According to GAM, the (11-20) face of hexagonal RuTaGe [P-6m2] (film thickness 6.4 Å) has a density of states within about 0.2 eV of the Fermi energy of 0.984 states/eV per atom.
At the r2SCAN+SOC level, the (10-11) face of trigonal BiFr2F6 [P-3m1] (film thickness 7.6 Å) (remark: doubtful: the average over energy may be far from the value at the Fermi level itself, and can even change the other way) shows a density of states within about 0.2 eV of the Fermi energy of 0.575 states/eV per atom.